Calculated properties

r²SCAN with independent particles and HSE06's gap, at 193 nm gives BaCa2MgSi2O8 (P-3) (gap: HSE06, wavelength: 193, thickness: 500) a real part of the refractive index at 193 nm (provided the direct gap exceeds the photon energy) of 2.01 and a birefringence at 193 nm (if below the direct band gap) of 0.039.